We ran rMS-RPBEl on V₃Te₄Se₂ (Cm) and found that its theoretical electronic band gap is 0.00 eV.
When YSc₂N(112̄0) (R3̄m) (6.5 Å slab) is calculated with DFT-HSE06 (remark: doubtful: it includes the strain energy of another functional's geometry), the E_surf is 1.20 J/m².
We ran r2SCAN+rVV10 on a neutral Zn vacancy (V_Zn) (site 1 of 2) in MgCdZn₂O₄ (I4̄) (32-atom simulation cell) and found that its total spin moment per cell is 2 μB and its maximum atom-resolved spin moment is 0.446 μB.
We ran r2SCAN+D3(BJ)-ATM+SOC on a substitutional Ta impurity at the Ti site (Ta_Ti) in Ti₂MoSb (P4/mmm) (substituted fraction x = 1/16) and found that its DOS within ~0.4 eV of EF is 0.638 states/eV per atom.
We ran r2SCAN+D3(BJ) on TiHfPt₂Se₈ (P2/m) (remark: doubtful: the cell and its end members may not have kept one structure) and found that its alloy formation enthalpy from the P2/m parent compounds TiPt₃Se₈ and TiHf₃Se₈ is 55.83 meV/atom.
We ran DFT-HSE06 on Be₂CuGaS₄ (I4̄2m) and found that its theoretical electronic band gap is 3.42 eV.
When a neutral Pd vacancy (12-fold site) in La2Pd5Ge2 (P4/mmm) (36-atom cell) is calculated with DFT-HSE06, the DOS within ~0.4 eV of EF is 0.371 states/eV per atom.
When a substitutional Br impurity at the Te site (Br_Te) in Li₂MgGeTe₄ (I4̄) (substituted fraction x = 1/16) is calculated with r2SCAN+D3(BJ)-ATM (remark: doubtful: it includes the strain energy of another functional's geometry), the substitution energy is -0.85 eV.
When a substitutional Ga impurity at the vanadium site (Ga_V) in CaPd₃V₄O₁₂ (Im3̄) (substituted fraction x = 1/8) is calculated with WC (remark: doubtful: it includes the strain energy of another functional's geometry), the substitution energy is 2.33 eV.
When Ta₂PdAl₃(101̄0) (P6₃/mmc) (13.4 Å slab) is calculated with DFT-HSE06, the workfunction is 4.26 eV.
We ran DFT-HSE06 on a neutral As vacancy (V_As) in K₂AuAsS₄ (P2₁/m) (32-atom simulation cell) and found that its theoretical width of the largest electronic gap close to EF is 1.579 eV and its theoretical HOMO-LUMO gap is 0.000 eV.
When ZnO(112̄0) (R3m) (4.8 Å slab) is calculated with HISS, the theoretical electronic band gap is 3.94 eV. As measured, bulk ZnO (P63mc) has a band gap of 3.2 eV (300 K).